DFT results

Within rev-vdW-DF2, PtO_ads on platinum (111) is found to have a shortest Pt_ads–Pt_surf distance of 2.55 Å and an internal Pt-O bond length of the adsorbate of 1.74 Å.